Crystal & Case & Method & Remark & Result \\
\hline
aqueous Al(OH)₂(H₂O)-NHAl(OH)₂(H₂O) + HF reaction (Al–N cleavage, AlN cluster model) & with 3 extra explicit water molecules and 1 M etchant, route where the new group first attaches to the metal & PBE0-D3(BJ)/SMD//B3LYP-D4 & this method missed its lab check; the metal has fewer neighbors than in many solids, so may react far more easily than its film; the metal may hold too few waters; ωB97M-V's barriers on metals are below measured ones; forms with a further bridge, which can be much lower, were left out & largest free energy barrier at 25 °C measured from the reactants or any preceding minimum 52.1 kJ mol⁻¹; base-10 logarithm of the per-bond Eyring rate in s⁻¹ at 25 °C and an etchant concentration of 1 mol L⁻¹ 3.7 \\
Si–Si bond cleavage in the silicon cluster model Si(OH)₃-SiH₃ by aqueous HO₂⁻ with the O–O bond left intact & 3 additional explicit water molecules, 1 M etchant, associative mechanism & LC-ωPBE-D3(BJ)/SMD//B3LYP-D4 & this method missed its lab check & largest free energy barrier at 25 °C measured from the reactants or any preceding minimum 62.5 kJ mol⁻¹; base-10 logarithm of the per-bond Eyring rate in s⁻¹ at 25 °C and an etchant concentration of 1 mol L⁻¹ 1.8 \\
the aqueous cleavage of the Si-N bond of Si(NHSiH3)2F-NHSiH3 (a cluster model of silicon nitride) by HF & 3 further explicit waters, etchant at 1 mol/L, associative path & r2SCAN-D4/SMD//B3LYP-D4 & this method missed its lab check; ωB97M-V's Si-N barriers are far below those from measured etch rates & largest free energy barrier at 25 °C measured from the reactants or any preceding minimum 41.3 kJ mol⁻¹; base-10 logarithm of the per-bond Eyring rate in s⁻¹ at 25 °C and an etchant concentration of 1 mol L⁻¹ 5.5 \\
aqueous reaction Si(NHSiH₃)(NH₂)₂-NHSiH₃ + HF₂⁻ (Si–N scission, SiN_x cluster model) & 3 additional explicit H₂O, etchant at 1 mol L⁻¹, alternative pathway (associative) rather than the lowest found & ωB97M-V/SMD//B3LYP-D4 & this method missed its lab check; ωB97M-V's Si-N barriers are far below those from measured etch rates & largest free energy barrier at 25 °C measured from the reactants or any preceding minimum 73.2 kJ mol⁻¹ \\